Calculated properties

NiCuS₂ in I4̄2d, No. 122 was studied in DFT (r2SCAN), where its average atomic basin volume of copper from Bader analysis equals 12.7 Å³, its average atomic basin volume of nickel from Bader analysis equals 11.9 Å³ and its average atomic basin volume of sulfur from Bader analysis equals 21.4 Å³.

Sc₃As₂P in P3̄m1, No. 164 was studied in DFT (r2SCAN), where its average atomic basin volume of scandium from Bader analysis equals 10.9 Å³, its average atomic basin volume of arsenic from Bader analysis equals 29.5 Å³ and its average atomic basin volume of phosphorus from Bader analysis equals 28.0 Å³.

CsAg2MnCl6 in P-1 was studied in r²SCAN+U+rVV10, where its average atomic basin volume of cesium from Bader analysis equals 38.4 Å³, its average atomic basin volume of silver from Bader analysis equals 17.8 Å³, its average atomic basin volume of manganese from Bader analysis equals 11.1 Å³ and its average atomic basin volume of chlorine from Bader analysis equals 29.6 Å³.

Within r²SCAN+U, TiCr₂FeO₆ in P1, No. 1 is found to have an average atomic basin volume of iron from Bader analysis of 9.3 Å³, an average atomic basin volume of chromium from Bader analysis of 7.7 Å³, an average atomic basin volume of titanium from Bader analysis of 7.0 Å³ and an average atomic basin volume of oxygen from Bader analysis of 11.6 Å³.

Within DFT (r2SCAN), YZr in Pbcm is found to have an average atomic basin volume of yttrium from Bader analysis of 24.7 Å³ and an average atomic basin volume of zirconium from Bader analysis of 32.3 Å³.

CrCuNaS₃ in P2₁/m, No. 11 was studied in DFT (r2SCAN), where its average atomic basin volume of sodium from Bader analysis equals 9.7 Å³, its average atomic basin volume of copper from Bader analysis equals 11.4 Å³, its average atomic basin volume of chromium from Bader analysis equals 9.5 Å³ and its average atomic basin volume of sulfur from Bader analysis equals 26.3 Å³.

Within DFT (r2SCAN), Nb₂Ba₄TeO₁₂ in R3m, No. 160 is found to have an average atomic basin volume of barium from Bader analysis of 21.8 Å³, an average atomic basin volume of niobium from Bader analysis of 9.4 Å³, an average atomic basin volume of tellurium from Bader analysis of 8.7 Å³ and an average atomic basin volume of oxygen from Bader analysis of 13.4 Å³.

Within DFT (r2SCAN), Lu2TiO5 in C2/c is found to have an average atomic basin volume of lutetium from Bader analysis of 12.2 Å³, an average atomic basin volume of titanium from Bader analysis of 6.9 Å³ and an average atomic basin volume of oxygen from Bader analysis of 13.8 Å³.

ZnGeTeO₆ in P312, No. 149 was studied in DFT (r2SCAN), where its average atomic basin volume of zinc from Bader analysis equals 9.3 Å³, its average atomic basin volume of germanium from Bader analysis equals 6.0 Å³, its average atomic basin volume of tellurium from Bader analysis equals 8.4 Å³ and its average atomic basin volume of oxygen from Bader analysis equals 12.2 Å³.

Within DFT (r2SCAN), Ga₂ZnMg₄ in R3̄m, No. 166 is found to have an average atomic basin volume of magnesium from Bader analysis of 7.5 Å³, an average atomic basin volume of zinc from Bader analysis of 25.3 Å³ and an average atomic basin volume of gallium from Bader analysis of 41.6 Å³.

Within r²SCAN+rVV10, NiCl₂O₈ in R3̄, No. 148 is found to have an average atomic basin volume of nickel from Bader analysis of 8.7 Å³, an average atomic basin volume of chlorine from Bader analysis of 5.4 Å³ and an average atomic basin volume of oxygen from Bader analysis of 13.8 Å³.

Within r²SCAN+U, FeCuAsO₆ in C2/c, No. 15 is found to have an average atomic basin volume of copper from Bader analysis of 9.4 Å³, an average atomic basin volume of iron from Bader analysis of 6.2 Å³, an average atomic basin volume of arsenic from Bader analysis of 5.7 Å³ and an average atomic basin volume of oxygen from Bader analysis of 11.3 Å³.

Within DFT (r2SCAN), PtPdMg₂ in Cmmm, No. 65 is found to have an average atomic basin volume of magnesium from Bader analysis of 5.3 Å³, an average atomic basin volume of palladium from Bader analysis of 23.9 Å³ and an average atomic basin volume of platinum from Bader analysis of 27.6 Å³.

NpPaMg₂O₈ in Cmmm, No. 65 was studied in DFT (r2SCAN), where its average atomic basin volume of magnesium from Bader analysis equals 5.0 Å³, its average atomic basin volume of protactinium from Bader analysis equals 15.9 Å³, its average atomic basin volume of neptunium from Bader analysis equals 13.2 Å³ and its average atomic basin volume of oxygen from Bader analysis equals 14.2 Å³.

PdMoNb₂ in P4/mmm, No. 123 was studied in DFT (r2SCAN), where its average atomic basin volume of niobium from Bader analysis equals 14.8 Å³, its average atomic basin volume of molybdenum from Bader analysis equals 17.5 Å³ and its average atomic basin volume of palladium from Bader analysis equals 19.5 Å³.

MnHf5N6 in C2/m was studied in DFT (r2SCAN), where its average atomic basin volume of manganese from Bader analysis equals 9.5 Å³, its average atomic basin volume of hafnium from Bader analysis equals 10.9 Å³ and its average atomic basin volume of nitrogen from Bader analysis equals 12.3 Å³.